Calculated properties

Crystal, Symmetry, Theory, E_form [eV per atom]
monoclinic PdPt3S8, "C2/m, No. 12", PET-OMat-S (machine-learned potential), -0.12